{"formula": "Ru3Ge", "sg": "P63/mmc", "xc": "hybrid DFT (HSE06)", "softest optical mode frequency at q = 0 (negative if unstable) [1/cm]": -125.8}
{"formula": "HfMnCoRh", "sg": "F-43m", "xc": "DFT (PBEsol)", "softest optical mode frequency at q = 0 (negative if unstable) [1/cm]": 177.4}